{"compound": "SiO₂-on-silicon system with (111) substrate orientation", "system": "Si atom (bonded to 4 Si at 2.36 to 2.53 Å; 4.2 Å from the defect's centre; 7.1 Å into the Si from the interface) at interstitial H (charge -1; 8.5 Å into the Si from the interface) in a stack", "method": "HSE06 ΔSCF", "remark": "atoms' shifts narrowly missed their lab check; one small model of the interface; the frozen core made Si's shifts 12% too large in test molecules", "Si 2p XPS chemical shift from the mean binding energy inside the defect-free silicon [eV]": -0.79}
{"compound": "corundum (Al₂O₃)", "system": "Be_Al, net spin moment: 2 μB for charge +1, 1 μB for charge 0", "method": "HISS", "remark": "this method missed its lab check", "ε(0/+) − Ev [eV]": 1.35, "Ec − ε(0/+) [eV]": 8.10}
{"compound": "amorphous In-Ga-Zn-O (In:Ga:Zn = 10:1:1)", "system": "O atom (bonded to 2 In and 1 Zn; 3.06 Å from the defect) at interstitial H (charge -1; as H on metal; nearest metals Zn at 1.8 Å, In at 1.9 Å, In at 2.9 Å, In at 3.3 Å and In at 3.4 Å)", "method": "DFT (r2SCAN)", "remark": "not checked against measurements; a learned potential made the glass; the structure isn't a minimum in HSE06; usually not the lowest form at this charge; without the cell's charged background, about 0.2 eV higher per unit of positive charge; with the core hole its sign may differ", "initial-state contribution to the O 1s binding energy shift from the average over O atoms in the defect-free film [eV]": -0.08, "change in the atom's initial-state O 1s binding energy on introducing the defect [eV]": -0.10}
{"compound": "cubic Cu", "space_group": "No. 225", "system": "W randomly substituted for Cu, 2.9 defects per 100 lattice sites", "method": "DFT (PBEsol)", "typical nearest-neighbour W–W separation [Å]": 3.96, "typical interatomic distance from tungsten to the closest copper atom [Å]": 2.55, "typical nearest-neighbour Cu–Cu separation [Å]": 2.51}